Computed values

gaseous BMe2(CH2SiMe3) (name: dimethyl(trimethylsilylmethyl)borane) was studied in ωB97X-D3(BJ), where its minimum center–ligand bond length r(B–C) equals 1.555 Å, its center-to-ligand d_max(B–C) equals 1.581 Å, its smallest carbon–boron–carbon angle equals 119 deg and its maximum C-B-C angle equals 121 deg.